Computed values

| Compound | Symmetry | Functional | Magnetisation [T] | Spin polarisation at Fermi level [%] |
|---|---|---|---|---|
| MnTeF₂ | R3̄m | r2SCAN+U+rVV10 | 0.71 | 2 |